Calculated properties

Q: What does r2SCAN meta-GGA give for tetragonal Cu1 Ti1 (#99)?
A: The Ti-3d N(EF) per eV per Ti atom is 0.83 and the Cu-3d N(EF) per eV per Cu atom is 0.081.

Task: estimate the r2SCAN meta-GGA result for Fe2Rh5Pt (I4/mmm).
Answer: magnetization M 1.04 μB per atom

Q: What does HSE06 hybrid DFT give for TiSnSe2 (R-3m)?
A: The maximum magnitude of the atomic-sphere moment μ(Ti) is 0.49 μB.

Q: What does r2SCAN meta-GGA give for TiNb2Si6 (C222)?
A: The average Bader charge of Ti is 1.28 e, the average Bader charge of Nb is 0.88 e and the average Bader charge of Si is -0.51 e.

Q: What does r2SCAN meta-GGA give for monoclinic P2 Rh3 Y1 (#12)?
A: The optical reflectivity R at 450 nm is 48 %, the optical reflectivity R at 550 nm is 51 %, the optical reflectivity R at 633 nm is 53 % and the optical reflectivity R at 650 nm is 53 %.

Q: What does r2SCAN+rVV10 give for orthorhombic Ba1 Se2 Zn1 (#62)?
A: The stiffness matrix element C11 is 53.7 GPa, the stiffness matrix element C12 is 24.8 GPa, the stiffness matrix element C13 is 38.2 GPa, the stiffness matrix element C22 is 78.3 GPa, the stiffness matrix element C23 is 28.2 GPa and the stiffness matrix element C33 is 60.7 GPa.

Q: What does r2SCAN meta-GGA give for cubic Cu1 Ir1 Mg1 Zr1 (#216)?
A: The small-sphere absorption in water over the 400–700 nm range is 13 μm²/μm³ and the small-sphere absorption in water over the 700–1350 nm range is 8.0 μm²/μm³.

Task: estimate the r2SCAN+rVV10 shifted to the HSE06 gap result for monoclinic Ba2 S6 Th1 Ti1 (#12).
Answer: refractive index n (λ → ∞) 2.72, ε_inf 7.40, refractive index at a wavelength of 589 nm 3.44, birefringence in the long-wavelength limit 0.006, birefringence value (Δn) at λ = 589 nm 0.198 and direct-transition absorption onset at α = 1 × 10⁴ cm⁻¹ 1.99 eV

Q: What does r2SCAN meta-GGA give for tetragonal Cu1 Pt2 Zn1 (#139) (remark: metallic, and in good metals electrons carry most of the heat)?
A: The electronic contribution to the thermal conductivity at 300 K (Wiedemann–Franz law) is 190 W/mK, the B/G ratio is 3.15, the longitudinal wave speed cL is 4.32 km/s, the transverse elastic wave velocity vt is 2.04 km/s, the Debye-averaged speed of sound is 2.30 km/s, the Debye characteristic temperature is 285 K and the glass limit of κ_lat is 0.81 W/mK.

Task: estimate the r2SCAN+rVV10 result for monoclinic Ir1 Pd1 Te4 (#10).
Answer: DOS at EF with SOC 0.33 per eV per atom

Task: estimate the r2SCAN meta-GGA result for Ba4AuIn (C2/c).
Answer: ρ 5.24 g cm⁻³

Q: What does r2SCAN meta-GGA give for HfNb6Sn6 (P6/mmm)?
A: The modulus of the niobium nuclear quadrupole coupling e²Qq/h is 96.8 MHz and the maximum niobium nuclear quadrupole resonance (NQR) frequency is 15.3 MHz.

Task: estimate the r2SCAN meta-GGA result for recoil-free γ-ray resonance absorption by ruthenium-99 in tetragonal As2 K1 Rh1 Ru1 (#119).
Answer: Ru Mössbauer isomer shift with respect to ruthenium metal -0.47 mm/s, electric quadrupole interaction parameter eQV_zz for ruthenium 0.17 mm/s, Vzz(Ru) 2.20 ×10²¹ V/m² and asymmetry parameter of the electric field gradient at Ru 0.00

Q: What does r2SCAN meta-GGA give for orthorhombic Al1 Ca1 Ga3 Ir1 (#51)?
A: The CIE L* is 79, the CIELAB a* is 0.00, the CIELAB b* is -4 and the CIELAB chroma is 4.

Task: estimate the r2SCAN + spin-orbit coupling result for tetragonal Co2 Ga2 Y1 (#129).
Answer: MAE/V -0.15 MJ/m³ and magnetocrystalline anisotropy energy -0.077 meV per magnetic atom

Q: What does r2SCAN meta-GGA give for monoclinic As2 N2 Np1 Pu2 (#12)?
A: The Np local moment is 1.69 μB, the Pu local moment is 4.18 μB, the As local moment is -0.19 μB and the N local moment is -0.18 μB.

Task: estimate the r2SCAN shifted to the HSE06 gap result for Ba4RuRe2O12 (R-3m).
Answer: ordinary index no at 589 nm (E ⊥ c) 2.01 and index of refraction along c at a wavelength of 589 nm 3.28

Task: estimate the r2SCAN meta-GGA result for SrPdGaAl (R3m).
Answer: plasma energy ħω_p 4.92 eV, rms band velocity at the Fermi level 6.50 ×10⁵ m/s, ρλ 15.1 ×10⁻¹⁶ Ω m², lowest free-carrier plasma energy 2.68 eV, max. plasma freq. 5.73 eV and best-axis ρλ 11.8 ×10⁻¹⁶ Ω m²

Task: estimate the r2SCAN meta-GGA result for Os2MnAl (Fm-3m).
Answer: magnetization M 0.00 μB per atom

Q: What does HSE06 hybrid DFT give for monoclinic Bi1 C2 Fr1 O6 (#15)?
A: The calculated direct band gap is 5.78 eV, the calculated E_gap with SO coupling is 4.86 eV and the calculated spin-orbit-corrected direct band-gap energy is 4.88 eV.

Task: estimate the r2SCAN meta-GGA result for ScCoAl2 (Cmcm).
Answer: unscreened Drude plasma energy 4.05 eV, lowest principal unscreened plasma frequency 3.63 eV, energy of the lowest-lying plasmon 15.97 eV, solar absorptance at zero transmittance 42 %, luminous transmittance T_lum for a 10 nm thin film 22 % and spectral width of the hyperbolic regime 0.00 eV

Task: estimate the r2SCAN+rVV10 shifted to the HSE06 gap result for monoclinic Na1 Np1 Rb2 Se4 (#10).
Answer: principal refractive index at 589 nm (axis inclined 45° to c) 2.24, RI at 589 nm (along b) 2.31 and principal refractive index at 589 nm (28° from a) 2.76

Task: estimate the r2SCAN meta-GGA result for ScHf2Pd4Ge4 (Immm).
Answer: plasma energy ħω_p 2.50 eV, rms band velocity at the Fermi level 3.01 ×10⁵ m/s, ρλ 27.8 ×10⁻¹⁶ Ω m², lowest free-carrier plasma energy 1.85 eV, max. plasma freq. 3.02 eV and best-axis ρλ 22.3 ×10⁻¹⁶ Ω m²

Task: estimate the r2SCAN meta-GGA result for orthorhombic Co6 Ga5 V1 (#65).
Answer: average QTAIM atomic volume of V 9.4 Å3, average QTAIM atomic volume of Co 12.1 Å3 and average QTAIM atomic volume of Ga 11.7 Å3

Q: What does r2SCAN+U+rVV10 give for NaAgCoBr4 (I-4)?
A: The ab-plane effective electron mass is 12 m_0.

Q: What does r2SCAN meta-GGA give for C36 Laves phase HfZn₂?
A: The magnetization M is 0.34 μB per atom.

Task: estimate the r2SCAN meta-GGA result for orthorhombic F5 Gd1 K2 (#62).
Answer: closest Gd–F contact distance 2.22 angstrom and closest K–F contact distance 2.64 angstrom

Task: estimate the r2SCAN meta-GGA result for cubic Ir1 Sn1 Zr6 (#200).
Answer: number of electrons in occupied 4d states per Zr atom 3.1, occupied Zr 4d band center relative to the Fermi level -1.44 eV, number of electrons in occupied 5d states per Ir atom 7.9, occupied Ir 5d band center relative to the Fermi level -2.50 eV, number of electrons in occupied 5s states per Sn atom 1.3 and occupied Sn 5s band center relative to the Fermi level -8.18 eV

Q: What does r2SCAN meta-GGA give for CsBaAs3 (C2/m)?
A: The r2SCAN-calculated gap in the absence of spin-orbit effects is 0.75 eV.

Task: estimate the r2SCAN meta-GGA result for La2NiAg3 (Pmm2).
Answer: spectral width of the hyperbolic regime 0.00 eV and avg. Im ε_inter for λ from 800 to 2500 nm 38

Q: What does r2SCAN meta-GGA give for orthorhombic Co2 Pt2 V3 (#65)?
A: The average QTAIM atomic volume of V is 9.9 Å3, the average QTAIM atomic volume of Co is 12.3 Å3 and the average QTAIM atomic volume of Pt is 19.3 Å3.

Task: estimate the r2SCAN meta-GGA result for orthorhombic As1 Ir1 Se1 (#29).
Answer: band-gap shift per unit pressure -3.9 meV/GPa, calculated dE_g/d ln V 0.65 eV, calculated direct band gap deformation potential ∂Eg,dir/∂ln V -3.96 eV and bulk modulus of elasticity 166 GPa